Mg5Rh6Bi, (010) film, about 13 Å thick ({110} on the underlying cubic axes), with Zn for the outermost Mg; r2SCAN; DOS within ~0.2 eV of EF 0.419 states/eV per atom
YPdNiIn [F-43m], (110) face, 7.0 Å slab; HSEsol+SOC; DOS within ~0.2 eV of EF 0.514 states/eV per atom
Ti2Pd3Ag [P4/mmm], (110) face, 8.0 Å slab; HSE06; DOS within ~0.2 eV of EF 0.831 states/eV per atom
rhombohedral CaC6, (10-10) face, 6.2 Å slab; HSEsol (remark: doubtful); DOS within ~0.2 eV of EF 0.171 states/eV per atom